Ba2CaSe3 [P-3m1]
functional: WC
calculated electronic band gap: 1.85 eV

Ag2FeSnS4 [Fmm2]
functional: PET-OMat-S (machine-learned potential)
formation energy from the elements: -0.25 eV/atom
experimental value: Ag2FeSnS4 (phase not stated): formation enthalpy -322.1 kJ/mol, or -0.4173 eV/atom (298 K, EMF)

BaInZn2Ge [Imm2]
functional: r2SCAN
electronic density of states near the Fermi level (within about 0.2 eV): 0.243 states/eV per atom
Drude plasma energy ħω_p averaged over directions: 3.874 eV
orientationally averaged ρλ figure of merit: 26.52 10⁻¹⁶ Ω m²

MgLa2N2 [I4/mmm]
functional: optB86b-vdW
formation energy from the elements: -1.19 eV/atom

Zn4VPN6 [Cm]
functional: PBEsol
CBM effective mass: 1.04 m0

Li2CdSiSe3Te [Cm]
functional: r2SCAN
lattice parameter a: 8.380 Å
b: 8.228 Å
c: 7.165 Å
mass density: 4.236 g/cc
mean nearest-neighbour (NN) spacing: 2.423 Å
β (conventional cell): 124.6 deg

Mo4Al [I4/m]
functional: r2SCAN
ρλ figure of merit for c-axis transport: 13.26 10⁻¹⁶ Ω m²

Sr2TaNO3 [Cmcm]
functional: DD-r2SCANH
calculated direct band gap: 2.630 eV

SbGa4PAs4 [R3m], under 2 GPa
functional: HSE06
calculated electronic band gap: 0.00 eV

scandium niobate [I41/a]
functional: PET-OMAD-S (machine-learned potential)
mean atomic volume: 10.8 Å3/atom

Pd5AgTe [P4/mmm]
functional: r2SCAN
electrical resistivity at 300 K: 9.5 uOhm cm

copper indium telluride [I-42d], -2% [100] uniaxial strain
functional: r2SCAN
remark: without LO-TO splitting
top zone-centre optical mode: 173 cm^-1

Cu2SiS3 [Imm2]
functional: r2SCAN
CBM effective mass: 0.40 m0

Sr2GeTe2F2 [P-4m2]
functional: r2SCAN
direction-averaged hole mass mh (harmonic mean): 0.645 m0

ordered Rb0.5K1.5Se [P-4m2]
functional: PBEsol
mean atomic volume: 38.2 Å3/atom

Ca2BN2Cl [R-3m]
functional: PBEsol
CBM effective mass: 0.44 m0